Simulation summary

formula	system	functional	remark	core-level O 1s binding energy (from the vacuum level of the adsorbate-free surface, calibrated to one measured line) [eV]	core-level O 1s binding-energy shift (relative to the substrate's own line) [eV]
hydroxylated α-cristobalite SiO2(101) (single silanols, 4.9 OH/nm²)	surface O atom (bonded to Si, and to Ga of the adsorbate; 0.4 Å below the adsorbate-free surface's top heavy atom) beside the adsorbed product of the step O-GaMe2* + NH3 → O-GaMe(NH2)* + CH4 (earlier: GaMe3 binds at O-H and loses Me as CH4), at a coverage of 0.61/nm²	HSE06 ΔSCF on r2SCAN+rVV10 geometries	its lab check passed, but had no case like this; the product may have lower forms	536.88	-1.07